Simulation summary

At the PBEsol ΔSCF on r²SCAN+rVV10 geometries level, a surface Ni atom (bonded to 6 Al and 4 Ni, and to Si of the adsorbate; 0.1 Å below the adsorbate-free surface's top heavy atom) beside reacted trisilylamine (split into H7NSi3 (on Al and Ni) and 2 × H (on Ni)) on bare NiAl(110) (coverage 1.08 per nm²) (remark: its lab check passed, but had no case like this; other products may be lower) shows a Ni 2p3/2 binding energy (referenced to the Fermi level, calibrated to one measured line) of 853.24 eV and a ΔBE(Ni 2p3/2) vs. the substrate peak of 0.37 eV.

At the RPBE ΔSCF on r²SCAN+rVV10 geometries level, a surface Ni atom (bonded to 4 Si, and to Cl of the adsorbate; 0.1 Å above the adsorbate-free surface's top heavy atom) beside reacted AlMeCl2 (split into AlCl2 (on Ni and Si) and CH3 (on Si)) on bare (010) surface of NiSi (space group Pnma, b < a and b < c) (coverage 0.89 × 10¹⁴ cm⁻²) (remark: its lab check passed, but had no case like this; the thin slab distorts; the surface is metastable, as it has a lower form; its calibration, in a metal, may not carry over; other products may be lower) shows a Ni 2p3/2 binding energy (referenced to the Fermi level, calibrated to one measured line) of 852.73 eV.